When Ba2CoGe2O7 in P-421m, No. 113 is calculated with r2SCAN+U and HSE06, the elastic constant (C11) is 126 GPa, the elastic constant (C12) is 69.6 GPa, the elastic constant (C13) is 57.8 GPa, the elastic constant (C33) is 124 GPa, the elastic constant (C44) is 34.0 GPa and the elastic constant (C66) is 38.2 GPa.
We ran r2SCAN with spin–orbit coupling on electrons in NdAgPb in P63mc (remark: The undoped crystal's own electrons and holes change the coefficient by 10 μV/K or more up to 10²¹ per cm³ at 300 K, up to 10²¹ at 600 K and up to 10²¹ at 900 K, and the second set's often at heavier doping and lower temperature too. Those values hang on the overlap, and on giving electrons and holes the same relaxation time. r2SCAN can close a real gap. In the DFT code and without spin-orbit coupling, HSE06 gives these bands no gap) and found that its Seebeck coefficient at 300 K (doping 1e+18 per cm³) is -21 μV/K, its Seebeck coefficient at 300 K (doping 1e+19 per cm³) is -22 μV/K, its Seebeck coefficient at 300 K (doping 1e+20 per cm³) is -23 μV/K and its Seebeck coefficient at 300 K (doping 1e+21 per cm³) is -24 μV/K.
We ran DFT-r2SCAN on BaSr2(PO4)2 in R-3m, No. 166 (temp. 300 K) and found that its frequency below which heat is carried (50%) is 56 cm-1 and its frequency below which heat is carried (90%) is 185 cm-1.
When Ba3Al2Si2 in Immm is calculated with DFT-r2SCAN, the resistivity at 300 K (a) is 42 μΩ cm, the resistivity at 300 K (b) is 110 μΩ cm and the resistivity at 300 K (c) is 950 μΩ cm.